Calculated properties

r2SCAN+U predicts that AgCuMnF6 (P42nm) has a net magnetization of 0.3 μ_B/atom.
DFT-r2SCAN gives Co<sub>5</sub>Pt (#123) a net magnetization of 1.6 μ_B/atom.
r2SCAN+U predicts that C<sub>2</sub>CrO<sub>6</sub>Rb (#148) has a net magnetization of 0.3 μ_B/atom.
r2SCAN+rVV10 predicts that GdPuBr6 (C2) has a net magnetization of 0.2 μ_B/atom.